Y2O2(O2) [P-3m1], temperature: 600, bands: hse06, doping: 21 | Boltzmann transport at a constant relaxation time (r²SCAN's bands fitted to HSE06's, with spin-orbit coupling) | CRTA Seebeck coefficient α at a p-type doping level of 10²¹ cm⁻³ and 600 K 259.9 uV/K | m*_cond (p = 10²¹ cm⁻³, T = 600 K) 3.45 mₑ | p-type Fermi surface complexity factor Nv*K* (10²¹ cm⁻³, 600 K) 3.5 | p-type PF_max (600 K, τ = 10 fs) 55.1 μW/(cm K²) | peak thermoelectric power factor (PF) for holes along the most favourable axis at 600 K with a constant relaxation time of 10 fs 115.0 μW/(cm K²) | best-to-worst-axis S²σ ratio at 600 K, at the hole concentration that maximizes the best-axis S²σ 4.5